First-principles data

At the DFT (r2SCAN) level, Sr2NiSeO6 (I4/m) (remark: not the ground state) shows a CBM effective mass of 1.00 m₀. At the DFT-PBEsol level, Ge₄SSe₂Te (P2/m, No. 10) (P = 1.5 GPa) shows a volume of 21.5 Å^3/atom.